Compound; Symmetry; Method; ε_2 at 3 eV excluding the intraband (Drude) term; ε_2 at 5 eV excluding the intraband (Drude) term
tetragonal AgPtScY; P4mm; r2SCAN meta-GGA; 5.0; 10